First-principles data

- InSnCu2 (P-3m1), 4/4 superlattice: r²SCAN volume 18.5 Å³ per atom
- CaCdO2 (P4/nmm), 4 + 4 superlattice: GGA-PBEsol volume 13.2 Å³ per atom
- LiTaO2 (P63/mmc): r²SCAN volume 9.5 Å³ per atom
- MgCdTe2 (P-3m1), 3 + 3 superlattice: GGA-PBEsol volume 26.6 Å³ per atom
- FePtMn2Ni4 (Amm2): GGA-PBEsol volume 11.8 Å³ per atom
- Ru2SiGe (P-3m1), 3 + 3 superlattice: r²SCAN volume 13.0 Å³ per atom
- CePt4 (I4/mmm): LDA+SOC volume 17.6 Å³ per atom
- CoIrNiPtCu6 (Pm), 1/1 superlattice: GGA-PBEsol volume 11.9 Å³ per atom